Computed values

formula & system & theory & remark & result \\
\hline
As vacancy near the HfO2/In-terminated InAs(001) interface & 5.0 Å into the InAs from interface 1, the upper cation-terminated (001) face of InAs against HfO2, at a site bonded to 4 In & HSE06 & one site in one model; one charge is only metastable; this method missed its lab check & defect transition level above the valence band of InAs for charge 0 → +1, without lattice relaxation after the transition 0.31 eV; E_rel (q: 0 → +1, after the vertical transition) 0.50 eV; mass-weighted displacement ΔQ between charge states +1 and 0 9.1 amu^½ Å \\
O vacancy near the Al2O3/In-terminated InAs(001) interface & 1.1 Å into the amorphous Al2O3 from interface 2, the lower cation-terminated (001) face of InAs against Al2O3, at a site bonded to 2 Al + 1 In & HSE06 & one site in one model; one charge is only metastable; not converged with the cell's size; this method missed its lab check; includes rebonding & defect transition level above the valence band of InAs for charge +1 → 0, without lattice relaxation after the transition 1.03 eV; E_rel (q: +1 → 0, after the vertical transition) 0.58 eV; defect transition level above the valence band of InAs for charge 0 → +1, without lattice relaxation after the transition -0.12 eV; E_rel (q: 0 → +1, after the vertical transition) 0.57 eV; mass-weighted displacement ΔQ between charge states +1 and 0 7.2 amu^½ Å \\